Crystal; Symmetry; Theory; CBM effective mass [m_e]
ScIn2AlO6; C2/m; r2SCAN+D3(BJ)-ATM; 0.33
Ag2InGaTe4; #121; HISS; 0.10